Calculated properties

Compound & Space group & Method & Remark & Ba2SrS3–Ba2SrTe3 mixing energy (P-3m1 endmembers as reference) [meV per atom] \\
\hline
Ba4Sr2Te5S & Cm, No. 8 & TM & doubtful: it includes the strain energy of another functional's geometry & 23.61 \\
Ba4Sr2Te3S3 & Cm & DFT (LDA) & doubtful: it includes the strain energy of another functional's geometry & 58.57 \\